DFT results

formula	space group	system	functional	remark	result
Pt1 Ru1 Sn2 Ta2	#122	C_Sn	DD-RSH-CAM	-	transition level above valence band (+1/0) 0.37 eV; transition level below conduction band (+1/0) 0.90 eV; transition level above valence band (0/-1) 1.00 eV; transition level below conduction band (0/-1) 0.27 eV
1T-SnSe2	-	H_i	r²SCAN+rVV10 with HSE06 band edges	-	transition level above valence band (+1/0) 1.28 eV; transition level below conduction band (+1/0) 0.02 eV
Be1 Ge1 N2	#33	Ge_N, site 4a at 0.09 0.63 0.39	r²SCAN with HSE06 band edges	further charges may be stable	emission width at 300 K (hole capture at charge -1) 0.58 eV
Ba1 O6 Pt2	#162	(10-12)-oriented surface, a half layer of BaO2 termination above O	r²SCAN	-	surface energy 0.9 J/m2
Ca2 Hf7 O16	#148	O_i	HSE	-	transition level above valence band (+2/+1) 0.50 eV; transition level below conduction band (+2/+1) 5.47 eV; transition level above valence band (+1/0) 0.79 eV; transition level below conduction band (+1/0) 5.19 eV; transition level above valence band (0/-2) 1.82 eV; transition level below conduction band (0/-2) 4.15 eV
O4 Si1 Zr1	#141	Al_Si–N_O pair	r²SCAN	the host may rearrange around Al_Si–N_O(+2)	transition level above valence band (+3/+2) 1.21 eV; transition level above valence band (+2/-1) 1.38 eV
Ca2 O10 Si2 Sn1 Ti1	#2	P_Si	r²SCAN with HSE06 band edges	further charges may be stable	zero phonon line (hole capture at charge 0) 3.83 eV; relaxation energy (hole capture at charge 0) 1.01 eV; mean phonon energy (hole capture at charge 0) 85 meV; lower bound on the Huang Rhys factor (hole capture at charge 0) 11.9; classical barrier to nonradiative capture (hole capture at charge 0) 1.97 eV; emission peak if radiative (hole capture at charge 0) 2.82 eV
ZnGa4As4S	R3m	S vacancy	r²SCAN with HSE06 band edges	-	transition level above valence band (+2/0) 0.06 eV; transition level below conduction band (+2/0) 1.37 eV
o-HfO2	#29	C_i	r²SCAN with HSE06 band edges	-	zero phonon line (hole capture at charge +1) 3.06 eV; relaxation energy (hole capture at charge +1) 1.57 eV; mean phonon energy (hole capture at charge +1) 77 meV; lower bound on the Huang Rhys factor (hole capture at charge +1) 20.3; classical barrier to nonradiative capture (hole capture at charge +1) 0.35 eV; emission peak if radiative (hole capture at charge +1) 1.49 eV
Zn(N3)2	P21/c	C on N's site, site 4e at 0.41 0.57 0.82	r²SCAN+rVV10 with HSE06 band edges	-	unpaired electrons (charge 0) 1; unpaired electrons (charge -1) 0.00
La1 Ni1 Pd1 Si2	#119	(0 0 1)-oriented surface, a half layer of La termination above Si	r²SCAN	-	work function 2.0 eV
Ca2 Sn1 Sr1 Te4	#10	(0 0 1)-oriented surface, a half layer of SrSn termination above 2 Te	r²SCAN+rVV10	-	outer atoms move out from slab middle (Sn) -0.51 Å; outer atoms move out from slab middle (Sr) -0.35 Å